First-principles data

monoclinic hafnium oxide (P2_1/c), Sr-Y pair (Sr_Hf–Y_Hf) | PBE0 | complex binding energy (Sr_Hf (q = -2) + Y_Hf (q = -1) → (Sr_Hf–Y_Hf) (q = -3), positive means attraction): -0.35 eV